First-principles data

DFT-LDA gives Hf2CN [Imma, no. 74] (remark: doubtful: it includes the strain energy of another functional's geometry) a formation energy of -1.81 eV per atom.
DFT (PBE) predicts that Ga2Al3P2As3 [Cm, no. 8] has a formation energy of -0.47 eV per atom.
revTPSS predicts that Heusler LuAu2In (remark: doubtful: it includes the strain energy of another functional's geometry) has a formation energy of -0.70 eV per atom.
MACE-MPA-0 (machine-learned potential) predicts that HfNb3 [P2/m, no. 10] has a formation energy of 0.04 eV per atom.
MACE-MPA-0 (machine-learned potential) predicts that CuPtS2 [P-3m1, no. 164] has a formation energy of -0.06 eV per atom.
PET-OMat-S (machine-learned potential) gives MnNi2Cu2 [I4/mmm, no. 139] a formation energy of 0.09 eV per atom.
PET-MAD-S 1.6 (machine-learned potential) gives Rb5PCl2 [P4/mmm, no. 123] a formation energy of -1.14 eV per atom.
PET-OMAD-S (machine-learned potential) predicts that NaAgCl2 [Amm2, no. 38] has a formation energy of -1.08 eV per atom.